## LaNi5 in P6/mmm, on the lattice of PuNi5
DFT (LDA) results
net magnetization: 0.00 μ_B/atom

## Sr2Ni3O5 in #65
DFT-r2SCAN results
net magnetization: 0.21 μ_B/atom

## VHf2SeS5 in Cm, at 2 GPa
DFT-PBEsol results
net magnetization: 0.12 μ_B/atom

## CrPd2Ag in #123, external pressure of 4 GPa
OFR2 results
net magnetization: 0.87 μ_B/atom

## FeTi2Ge2 in #127
GAM results
remark: doubtful: it relaxed to a cell whose proportions differ from the given one's by over 8%
net magnetization: 0.45 μ_B/atom

## Mn3Fe2Ni2 in #44, external pressure of 15 GPa
DFT-r2SCAN results
remark: doubtful
net magnetization: 0.65 μ_B/atom

## TaVSe4 in #10
r2SCAN+D3(BJ) results
net magnetization: 0.30 μ_B/atom

## BaEuIrZn6 in #156
DFT-HSE06 results
net magnetization: 0.81 μ_B/atom

## Ag2Cu2O3 in I41/amd, at 9 GPa
PBEsol+SOC results
remark: doubtful
net magnetization: 0.06 μ_B/atom

## YFeI in #164
DFT (LDA) results
net magnetization: 0.35 μ_B/atom

## CoAuAgSn2 in #156, collinear AFM, moments changing sign from one (10-11) plane to the next
DFT-PBEsol results
net magnetization: 0.00 μ_B/atom

## FeCo3Pd in #2, +1.5% [010] uniaxial strain
DFT-r2SCAN results
net magnetization: 1.73 μ_B/atom

## MnPd7 in R-3m
DFT-PBEsol results
net magnetization: 0.00 μ_B/atom

## Mg2Mn2S3Se in Cm, +3% uniaxial strain along [001]
MS2 results
net magnetization: 0.00 μ_B/atom

## VAu3 in Pm-3m, on the lattice of VPt3
SOGGA results
net magnetization: 0.85 μ_B/atom

## TiVO4 in #109
MS0 results
net magnetization: 0.17 μ_B/atom

## Ta2VSnSe8 in #156, -2% [11-20] uniaxial strain
DFT (LDA) results
net magnetization: 0.09 μ_B/atom

## TaRuNi4 in #216
DFT-r2SCAN results
net magnetization: 0.29 μ_B/atom

## TiMnTe4 in P-3m1, -1.5% biaxial strain in the (0001) plane
rev-vdW-DF2+SOC results
net magnetization: 0.42 μ_B/atom

## URh2Si2 in #69, biaxially strained by +0.75% in the (110) plane
DFT-PBEsol results
net magnetization: 0.00 μ_B/atom

## FeCo9Pt2 in P3m1, +3% biaxial strain in the (11-20) plane
DFT-HSE06 results
remark: doubtful: the cells may be in different spin or electronic states, so their differences needn't come from the stated change
net magnetization: 1.82 μ_B/atom

## CaLaMn4As4 in #123
PBEsol+SOC results
net magnetization: 1.32 μ_B/atom

## Mn2Pd3Ni in #12, -0.8% [010] uniaxial strain
DFT-r2SCAN results
net magnetization: 1.63 μ_B/atom

## Mn2Se3 in #148
HSEsol results
net magnetization: 0.01 μ_B/atom